Simulation summary

Formula & Symmetry & System & Functional & Result \\
\hline
ordered Mg$_{0.25}$Cd$_{0.75}$S & P$\bar{4}$m2 & Se$_{\mathrm{S}}$ (next to 2 Cd and 2 Mg), 1 in every 16 substituted & r²SCAN & unit cell dimension a 4.136 angstrom; lattice constant c 11.65 angstrom; ⟨d$_{NN}$⟩ (dopant site, 4-fold coordination) 2.592 angstrom; change in cell volume per atom 0.869 % \\
CsMg$_{4}$P$_{2}$As & P4/mmm & Ge$_{\mathrm{As}}$, 1 in every 4 substituted & MACE-MPA-0 (machine-learned potential) & substitutional energy 1.27 eV \\